Calculated properties

Compound & Space group & Theory & Remark & Formation enthalpy [eV atom⁻¹] \\
\hline
La3RuAl2O9 & P4/mmm & vdW-DF & doubtful: it includes the strain energy of another functional's geometry & -3.00 \\